| crystal | symmetry | system | functional | remark | result |
|---|---|---|---|---|---|
| bare Ru(0001) versus amorphous HfO2 with 6.7 OH per nm² | - | initial uptake of (cyclopentadienyl)tris(dimethylamido)hafnium after the inhibitor (dimethylamino)trimethylsilane (100 Pa; a layer with a one-molecule gap in each cell wherever it stays), precursor at 10 Pa | transition-state theory on optB88-vdW//r2SCAN+rVV10 (no better than guessing on published processes) | r2SCAN+rVV10 missed its lab check on sticking probabilities; first steps on ideal surfaces, not a film's selectivity; one patch of a glass that a learned potential made; the limits are for a further step that takes 1 s or no time; this approach missed its lab check on selectivity; uptake on HfO2 is rough | lower limit of log10 of the uptake rate on Ru(0001) over that on HfO2 (150 °C) 0.0; upper limit of log10 of the uptake rate on Ru(0001) over that on HfO2 (150 °C) 4.2 |
| polar orthorhombic (Pca21) HfO2 with La on 3.12% of the cation sites, Al on 3.12% of the cation sites and compensating vacancies on 1.56% of the O sites | - | stress-free, one quasi-random Hf30LaAlO63 cell, lowest unconstrained path found for polarization reversal in 32 formula units | HSE06 on r2SCAN+rVV10 geometries | - | calculated band gap (at the transition state) 5.5 eV |
| YCuAl | P-62m | cell and coordinates from the r²SCAN meta-GGA | PBEsol + Boltzmann transport with a constant mean free path | the same calculation in r2SCAN missed its lab check | apparent carrier density from the size of the mean Hall coefficient at 295 K 5.41 ×10²² cm⁻³; Hall mobility at 295 K per nm of mean free path 0.789 cm²/(V s) |
| process e⁻ + Mo(OAc)3 → Mo(OAc)2 + OAc⁻ (dissociative attachment, gas phase) | - | - | r2SCAN-D4//ωB97X-D3(BJ) | not checked against measurements | thermochemical threshold energy at 0 K 1.10 eV |
| cleavage of the Ga(O2CH)2–O2CH bond in gas-phase Ga(O2CH)3 | - | - | PBE0-D3(BJ)//ωB97X-D3(BJ) | not checked against measurements | bond dissociation energy at 0 K 4.36 eV |
| zinc-blende gallium arsenide | - | interstitial As, charge 0, spin 1/2, about Cs symmetry, nucleus: As with 1 As at 2.38 Å and 3 Ga at 2.38 to 2.59 Å, part of the defect, 2.38 Å from the atom with the most spin | r2SCAN on HSE06 geometries | - | quadrupole coupling eQVzz/h of ⁷⁵As -123 MHz; net spin on the atom (in its Voronoi cell) 0.229 electrons |
| orthorhombic (Pca2_1) Hf0.5Zr0.5O2(001) ferroelectric capacitor with W(110) electrodes at zero bias | - | 8 cation planes thick, ordered alloy, bcc W strained to fit the film, abrupt single-domain model, polarization counted from cubic fluorite, polarized from bottom to top, with one O moved from the film's outermost layer into the electrode at the bottom interface, one per 79 Å², neutral cell, planes counted from the interface that the polarization points away from | r2SCAN+rVV10 | not checked against measurements; the moved atom left the layer that it was put in | defect-induced band shift relative to the Fermi level in cation plane 1 0.10 eV; defect-induced band shift relative to the Fermi level in cation plane 2 0.03 eV; defect-induced band shift relative to the Fermi level in cation plane 3 0.05 eV; defect-induced band shift relative to the Fermi level in cation plane 4 0.05 eV; defect-induced band shift relative to the Fermi level in cation plane 5 0.04 eV; defect-induced band shift relative to the Fermi level in cation plane 6 0.03 eV |
| RuAl (ruthenium aluminide) | Pm-3m | V_Ru–Cl complex | PBEsol on rescaled r2SCAN geometries | not checked against measurements | log10 of the vacancies per host atom needed to trap half of the Cl (100 °C) -49.9; log10 of the vacancies per host atom needed to trap half of the Cl (400 °C) -28.5; log10 of the vacancies per host atom needed to trap half of the Cl (800 °C) -18.6 |
| HF2⁻-induced Si–C bond scission in SiF3–CH3 (low-k OSG cluster model) in aqueous solution | - | with 6 extra explicit water molecules and 1 M etchant, via an associative route | PBE0-D3(BJ)/SMD//B3LYP-D4 | this method missed its lab check; the change with temperature is unreliable | log10 of the Eyring rate per bond in s⁻¹ (80 °C, 1 mol/L of etchant) -5.6 |
| an adlayer of NH on Mo/N-terminated β-Mo2N(001) | - | 1.08 nm² cell | RPBE//rev-vdW-DF2 | not checked against measurements; the surface itself rearranges; at best metastable in rev-vdW-DF2 | mean formation energy per adsorbate (13.0 per nm², against NH3(g) and H2(g)) 0.78 eV |
| Cl_Co defect 3.8 Å beneath the Co/Si-terminated (110) surface of CoSi2 | - | - | rev-vdW-DF2 | - | height of Cl above the clean surface's top atoms -3.62 Å; displacement of Cl from the lattice site 0.17 Å; distance from Cl to the nearest Si 2.61 Å; Bader charge of Cl -0.81 e; largest displacement of a host atom 0.53 Å |
| phenol adsorbed on Si(100)-(2×1), with one Cl on each dimer atom | - | coverage 0.85 per nm², intact | ωB97M-V//r2SCAN+rVV10 | not checked against measurements | adsorption energy (negative if bound) -0.38 eV |
| oxygen vacancy in amorphous In2O3 | - | sample #5, 180 atoms | HSE06 (relaxed in HSE06) | a learned potential made the glass; not checked against measurements; the RPA puts such levels lower in energy | transition level below conduction band (+2/0, between each charge's most stable site) -0.70 eV |
| 1T-HfS2 monolayer, free-standing, with adjacent upper-face and lower-face S vacancies at minimum separation and one Fe atom | - | - | r2SCAN+rVV10 | not checked against measurements; assumes that the spin changes freely | barrier to pass through the sheet from where it lands 1.97 eV |
| O at the coincidence interface of Cu(111) with β-Si3N4(0001) | - | most stable site, one solute atom per 0.50 nm², matched at 9:1 surface cells, rotated by 0°, Si3N4 strained by -0.3% and -0.3% | r2SCAN meta-GGA | an idealized interface, with no sites tried inside the Si3N4 | shortest O-Si distance from the solute 1.62 Å; shortest O-Cu distance from the solute 1.92 Å; Bader charge of the O solute -1.46 e; Hirshfeld magnetic moment of the O solute 0.00 μB; Voronoi volume of the O solute 10.5 Å³ |
| perovskite SrTiO3 | - | (111) film clamped to the lattice of SrMoO3, space group P1, pseudocubic axes a ≤ b ≤ c | DFT-LDA | the same calculation in r2SCAN+rVV10 missed its lab check; functionals give different space groups; the cell is polar, so this may be a frozen ferroelectric's response; r2SCAN+rVV10 missed a lab check of how strain shifts anatase's soft mode; omits the quantum motion that keeps real SrTiO3 non-polar | soft-mode frequency along a 48 cm-1; soft-mode frequency along b 37 cm-1; soft-mode frequency along c 37 cm-1; soft-mode share of the ionic permittivity along a 0.34; soft-mode share of the ionic permittivity along b 0.73; soft-mode share of the ionic permittivity along c 0.52 |
| O-adatom-covered hexagonal MoSi2(10-11) (Si-terminated) | - | slab cell with a surface area of 1.07 nm² | r2SCAN+rVV10//rev-vdW-DF2 | not checked against measurements | mean formation energy per adsorbate (0.9 per nm², against O2(g)) -3.57 eV |
| gaseous Ir(SiH3)(CO)3 | - | name: tricarbonyl(silyl)iridium | ωB97X-D3(BJ) | - | zero-point energy 1.371 eV |
| adsorbed Al(CH3)Br2 on Al-terminated Al3Ti(110) | - | - | detailed balance with unit sticking on RPBE//rev-vdW-DF2 | the same calculation in rev-vdW-DF2 missed its lab check on binding energies | log10 of the desorption rate constant in s⁻¹ (200 °C) 7.2; log10 of the desorption rate constant in s⁻¹ (300 °C) 8.9; log10 of the desorption rate constant in s⁻¹ (400 °C) 10.0 |
| gas-phase dissociation W(SiMe3)F5 → W(SiMe3)F4 + F | - | - | r2SCAN-D4//ωB97X-D3(BJ) | not checked against measurements | bond dissociation energy at 0 K 4.58 eV |
| gaseous RhOI⁻ | - | quartet, anion of: iodooxorhodium | ωB97M-V//ωB97X-D3(BJ) | the doublet is spin-contaminated, so the true gap may differ much | electronic energy of the doublet relative to the quartet 0.36 eV |
| gas-phase reaction SiH3(GeH3) → SiH3 + GeH3 | - | - | ωB97M(2)//PBE0-D3(BJ) | - | bond dissociation enthalpy at 298 K 308.2 kJ/mol |
| (2×2)-O/Ru(0001) (0.25 ML, hcp hollow) | - | Mo atom (bonded to 5 Cl, and to O of the surface) of intact adsorbed MoCl5, adsorbate coverage of 0.99 per nm² | r2SCAN+rVV10 | at best metastable, as a reacted form is lower | shortest bond length Mo-Cl 2.31 Å; longest bond length Mo-Cl 2.63 Å; bond length Mo-O (to the surface) 2.06 Å; height above the adsorbate-free surface's top heavy atom 1.6 Å |
| anatase titanium dioxide | I41/amd | Sn substituting for Ti, charge +1, spin 1/2, about C2v symmetry, nucleus: Sn with 6 O at 2.00 to 2.19 Å, part of the defect, 2.19 Å from the atom with the most spin | r2SCAN on HSE06 geometries | - | net spin on the atom (in its Voronoi cell) -0.005 electrons |
| Ge–Si bond oxidation in GeH(GeH3)2-SiH3 (SiGe model cluster) by aqueous HO2⁻ | - | reactants plus 3 explicit H2O, etchant conc. 1 M, multistep oxidative route | PBE0-D3(BJ)/SMD//B3LYP-D4 | this method missed its lab check; the change with temperature is unreliable; ωB97M-V's barriers for Ge and SiGe are far above those from measured etch rates | log10 of the Eyring rate per bond in s⁻¹ (80 °C, 1 mol/L of etchant) 4.0 |
| amorphous In-Ga oxide (In:Ga = 2:1) | - | O atom (bonded to 3 In and 1 Ga; 2.50 Å from the defect) at an O vacancy holding two H (charge +2; as one H on metal and a hydroxyl; the missing O was bonded to 4 In; nearest metals In at 2.1 Å, In at 2.2 Å, In at 2.3 Å, In at 2.6 Å and In at 3.6 Å) | LAK on r2SCAN geometries | such values missed their lab check; a learned potential made the glass | quadrupole coupling C_Q of ¹⁷O 2.38 MHz |
| gaseous MnH(CO)3⁺ | - | sextet, cation of: tricarbonylhydridomanganese | B2GP-PLYP-D3(BJ)//ωB97X-D3(BJ) | a ground state's spin is unsure | electronic energy of the quartet relative to the sextet 0.17 eV |
| Y-doped tetragonal (P42/nmc) ZrO2 with Y on 6.25% of cation sites and compensating vacancies on 1.56% of O sites | - | -3% biaxial strain relative to the polar phase's (001) plane, lowest-energy orientation for this phase, one Zr30Y2O63 SQS cell | r2SCAN+rVV10 | - | effective coordination number of Y 7.6; mean bond length of Y 2.294 Å; effective coordination number of Zr 6.7; mean bond length of Zr 2.143 Å; effective coordination number of O 3.4; mean bond length of O 2.151 Å |
| CO adsorbed on single-layer MoS2 without a substrate | - | coverage 0.72 × 10¹⁴ cm⁻², molecular state | RPA@PBEsol//r2SCAN+rVV10 | not checked against measurements | adsorption energy (negative if bound) -0.07 eV |
| the fcc Ir(111) / 12.1 Cl atoms per nm² / fcc Ir(111) junction | - | listed from the bottom up, close-packed rows parallel, the two leads twinned | PBEsol with spin–orbit coupling + Landauer transport | the same calculation in r2SCAN missed its lab check on sharp joins of pure metals; an idealized interface; tunneling, so only an order of magnitude | specific resistance 72.7 fΩ m²; mean electron reflection probability 99.2 %; Landauer conductance per area 0.01366 ×10¹⁵ S/m² |
| h-boron nitride | - | interstitial Ag atom | HSE06 hybrid DFT | a lower state may be missing; a further charge may be stable; this method missed its lab check | highest stable charge 1 e; lowest stable charge -1 e |
| α-In2Se3-type monolayer of In2Se3 in its polar form | - | the polar form is taken with its fourfold metal below and sixfold above, doped by two symmetric gates, carriers at 300 K, atoms held fixed | PBEsol with spin-orbit coupling | not checked against measurements; rough if the carriers fill a light pocket | Fermi level minus the valence band maximum with 10×10¹³ holes per cm² -51 meV; Fermi level minus the valence band maximum with 3×10¹³ holes per cm² -8 meV; Fermi level minus the valence band maximum with 1×10¹³ holes per cm² 24 meV; Fermi level minus the conduction band minimum with 1×10¹³ electrons per cm² 111 meV; Fermi level minus the conduction band minimum with 3×10¹³ electrons per cm² 320 meV |